Computed values

r2SCAN+rVV10 run on Ba5Bi3 (P63/mcm) finished: volume = 44.1 Å³ per atom
r²SCAN run on Cu3GaS4 (Amm2) finished: net magnetic moment = 0.00 μB per atom
r²SCAN run on LaMgZnNbN4 (Cc) finished: net magnetic moment = 0.00 μB per atom
r2SCAN+rVV10 run on Cs2ZnSnTe4(10-1) surface (C2/c) finished: surface energy = 0.24 J/m²
r²SCAN run on KBa3Ca12Nb16O48 (Fm-3) finished: formation energy = -3.05 eV per atom
r2SCAN+rVV10 run on In4Te2Se (Pnnm) finished: net magnetic moment = 0.00 μB per atom
phonons alone in r2SCAN, at 300 K run on DyNiCuSi2 (P4/nmm) finished: mean free path of electrons at 300 K in r2SCAN = 12.4 nm
Boltzmann equation in r2SCAN, with K's mass set to 133 run on KZn2ScO4 (R-3m), temperature: 300, mass of: K, mass: 133.0 finished: share of the lattice thermal conductivity that is tunnelling between modes at 300 K by the Boltzmann equation in r2SCAN, with one element's mass changed = 2.03 %, share of the heat-carrying phonons' scattering that is by four-phonon collisions at 300 K by the Boltzmann equation in r2SCAN, with one element's mass changed = 7.4 %, free path beyond which half of the heat is carried at 300 K by the Boltzmann equation in r2SCAN, with one element's mass changed = 20.9 nm, lattice thermal conductivity along a at 300 K by the Boltzmann equation in r2SCAN, with one element's mass changed = 13.04 W/(m K), lattice thermal conductivity along b at 300 K by the Boltzmann equation in r2SCAN, with one element's mass changed = 13.04 W/(m K), lattice thermal conductivity along c at 300 K by the Boltzmann equation in r2SCAN, with one element's mass changed = 5.95 W/(m K)
r²SCAN run on TlCuZnI4 (I222) finished: volume = 36.9 Å³ per atom
r²SCAN run on BaSr6PbBe4Ti7O26 (Cm) finished: volume = 11.6 Å³ per atom
r²SCAN run on wolframite-type ZnMoO4(010) surface finished: ionization potential = 7.42 eV
HSE run on LaIr4Sn2GeSb9 (P1) finished: calculated least direct gap = 0.84 eV